Computed values

| Formula | Space group | Method | Harmonic mean of the directional hole effective masses [m₀] |
|---|---|---|---|
| Hg3S7SeZn5 | P3m1, trigonal | DFT-r2SCAN | 0.364 |